Computed values

| formula | space group | method | energy of formation [eV per atom] |
|---|---|---|---|
| Hg2SSe | Cm | DFT (LDA) | -0.23 |
| ordered Cd₀.₅Mg₀.₅Te | P3m1 | DFT-PBE | -0.66 |